Formula  Space group  Case  Functional  Remark  Result
CH3OH* → CH2OH* + H* step on the (10-15) facet of Ru precovered with 1.2 DMPD per nm²  -  1.69 nm² cell, dmpd: 2,4-dimethylpentadienyl  r2SCAN+rVV10//rev-vdW-DF2  the same calculation in rev-vdW-DF2 missed its lab check on clean surfaces' barriers  E_a from the adsorbed reactant 0.58 eV; E_TS − E(separately adsorbed products) 0.94 eV
ordered Hf0.5Zr0.5O2  Cmmm, #65  Li at an interstitial site (Li_i)  DD-RSH-CAM  this charge state isn't settled  distance between Li and its nearest neighbor O in the -1 charge state 1.83 Å